Computed values

monoclinic Ge2 Hf2 Ni1 (C2/m) | DFT-r2SCAN | color coordinate L* 76 | redness (a*) -1 | colour coordinate b* 6 | chroma (C*ab) 6
SrIn6Sn (Cmmm) | DFT-r2SCAN | color coordinate L* 93 | redness (a*) 1 | colour coordinate b* 0.00 | chroma (C*ab) 1